{"formula": "Mg3Cd", "sg": "P63/mmc", "case": "(10-11) surface, 11.0 Å film", "xc": "CHGNet 0.3.0 (machine-learned potential)", "surface energy [J/m2]": 0.36}
{"formula": "nickeline (nickel arsenide)", "sg": "P6₃/mmc", "case": "(101̄0) face, 6.2 Å thin film", "xc": "r2SCAN", "surface energy [J/m2]": 0.98}